We ran DFT (PBEsol) on Ta$_2$IrNi$_8$ [C2/m, no. 12] (+0.75% biaxial strain in the (001) plane) and found that its D(E) averaged from about 0.4 eV below to about 0.4 eV above E$_F$ is 1.024 states/eV per atom, its E$_{strain}$ is 1.601 meV atom⁻¹ and its average in-plane normal stress (+ tensile, − compressive) is 2.831 GPa.
We ran r2SCAN meta-GGA on NbWMo$_2$Si$_2$Ge$_6$ [Imm2, no. 44] and found that its D(E) averaged from about 0.4 eV below to about 0.4 eV above E$_F$ is 0.276 states/eV per atom.